DFT results

trigonal Lu2O2Te [No. 164] by r2SCAN+D3(BJ) -> hole mass (harmonic mean over directions) 0.362 m_e